Simulation summary

When Sr_La (3-fold site) in SnPt2La5 in Fmmm (1 in every 20 substituted) is calculated with PBEsol, the ΔE_sub is 0.32 eV.
We ran PBEsol on Nb substituting for Ni in 2H-BaNiO3 in P63/mmc (1 in 6) and found that its ΔE_sub is -5.51 eV.
When Nb_Sn in rock-salt tin(II) selenide (1 in every 16 substituted) is calculated with MACE-MPA-0 (machine-learned potential), the ΔE_sub is 0.54 eV.
When Ag substituting for Au in Au2Sn3 in R-3c (1 in 12) is calculated with MACE-MPA-0 (machine-learned potential), the ΔE_sub is 0.29 eV.
We ran rev-vdW-DF2 on Ga_Si in HfSiC2 in P-4m2 (1 in every 8 substituted) (remark: doubtful: it includes the strain energy of another functional's geometry) and found that its ΔE_sub is 0.77 eV.
When In_Sc in rock-salt scandium monoselenide (1 in every 16 substituted) is calculated with HSE06 (remark: doubtful: it includes the strain energy of another functional's geometry), the ΔE_sub is 2.79 eV.
When Cu_Ge in chalcopyrite-type ZGP (1 in every 8 substituted) is calculated with r²SCAN (remark: doubtful), the ΔE_sub is 1.89 eV.
When As_N in NiSrSiN in P4/nmm (1 in every 8 substituted) is calculated with r²SCAN, the ΔE_sub is 2.12 eV.
We ran MACE-MPA-0 (machine-learned potential) on Pt_Ag in AgIrRu6 in P4/mmm (1 in every 4 substituted) and found that its ΔE_sub is -1.99 eV.
We ran HSE06 on Ga substituting for Au in YAuAl in Pnma (1 in 8) and found that its ΔE_sub is 0.55 eV.
When Pb_Sb in Rh7Yb4Sb6 in Im-3m (1 in every 24 substituted) is calculated with optB86b-vdW (remark: doubtful: it includes the strain energy of another functional's geometry), the ΔE_sub is 1.03 eV.
We ran LDA on Si_In (site 2 of 5) in GaIn5Se6 in P3m1 (1 in every 20 substituted) (remark: doubtful: it includes the strain energy of another functional's geometry) and found that its ΔE_sub is 1.52 eV.